Ir₃Ga (space group Imm2, #44) was studied in DFT (r2SCAN), where its Fermi-level DOS projected onto Ir 5d orbitals (per eV per Ir atom) equals 0.89, its Fermi-level DOS projected onto Ga 4s orbitals (per eV per Ga atom) equals 0.14 and its Fermi-level DOS projected onto Ga 4p orbitals (per eV per Ga atom) equals 0.14.
Sc₅As₂Se₂ (space group Cmce, #64) was studied in DFT (r2SCAN), where its Sc–As nearest-neighbor distance equals 2.70 Å and its Sc–Se nearest-neighbor distance equals 2.71 Å.